According to LDA, C20H12Cl2N4O4 (Cc, monoclinic) (remark: doubtful: it includes the strain energy of another functional's geometry) has a formation energy of -0.2 eV/atom. According to SCAN+rVV10, Rb5AuO2Se (P4/mmm) has a formation energy of -1.2 eV/atom. At the r2SCAN level, Co2Ti5 (C2/c, monoclinic) shows a formation energy of -0.1 eV/atom. At the LDA level, Sn2MoS6 (P-31m, trigonal) (remark: doubtful: it includes the strain energy of another functional's geometry) shows a formation energy of -0.5 eV/atom. According to WC, BaHgCu2P2 (P-3m1) (remark: doubtful: it includes the strain energy of another functional's geometry) has a formation energy of -0.3 eV/atom. According to optB88-vdW, Cr3C (Pnma, orthorhombic) (remark: doubtful: it includes the strain energy of another functional's geometry) has a formation energy of -0.1 eV/atom. According to r2SCAN, HgInAu4Ag2Mg4 (P2/m, monoclinic) has a formation energy of -0.4 eV/atom. At the MACE-MPA-0 (machine-learned potential) level, CrNi2Te4 (C2/m) shows a formation energy of -0.2 eV/atom.